{"compound": "α-quartz SiO2", "space_group": "P3221", "system": "Ge on Si's site next to interstitial O, charge +1, spin 1/2, about C1 symmetry, nucleus: Si with 4 O at 1.60 to 1.63 Å, 4.71 Å from the atom with the most spin", "method": "DD-PBE0 on HSE06 geometries", "remark": "the isotropic part lacks core polarization", "isotropic ²⁹Si hyperfine parameter A_iso [MHz]": -0.18, "²⁹Si dipolar hyperfine coupling T (A∥ = a_iso + 2T) [MHz]": -0.26}
{"compound": "diamond cubic silicon", "space_group": "Fd-3m, #227", "system": "nearest-neighbor v(Si)–Sb(Si) pair, charge 0, spin 1/2, about Cs symmetry, nucleus: Si with 3 Si at 2.34 to 2.35 Å and 1 Sb at 2.59 Å, 6.02 Å from the atom with the most spin", "method": "PBEsol on HSE06 geometries", "remark": "the ground state is unsure; the isotropic part lacks core polarization", "isotropic ²⁹Si hyperfine parameter A_iso [MHz]": -11.2, "²⁹Si dipolar hyperfine coupling T (A∥ = a_iso + 2T) [MHz]": -4.83}
{"compound": "β-silicon nitride", "space_group": "P63/m, #176", "system": "Sb(N) center, charge -3, spin 1/2, on the N site with 3 Si at a mean 1.74 Å, about C1 symmetry, nucleus: Si with 3 N at 1.78 to 1.84 Å and 1 Sb at 2.49 Å, 2.49 Å from the atom with the most spin", "method": "PBEsol on HSE06 geometries", "remark": "this charge is never the stable one; the isotropic part lacks core polarization", "isotropic ²⁹Si hyperfine parameter A_iso [MHz]": -125, "²⁹Si dipolar hyperfine coupling T (A∥ = a_iso + 2T) [MHz]": -11.8}
{"compound": "4H-SiC", "space_group": "P63mc", "system": "vacancy of C next to interstitial H, 4H polytype, charge 0, spin 1/2, on the quasi-cubic site of C, about Cs symmetry, nucleus: Si with 1 H at 1.56 Å and 3 C at 1.86 to 1.88 Å, 3.26 Å from the atom with the most spin", "method": "PBEsol on HSE06 geometries", "remark": "the isotropic part lacks core polarization", "isotropic ²⁹Si hyperfine parameter A_iso [MHz]": -138, "²⁹Si dipolar hyperfine coupling T (A∥ = a_iso + 2T) [MHz]": -19.3}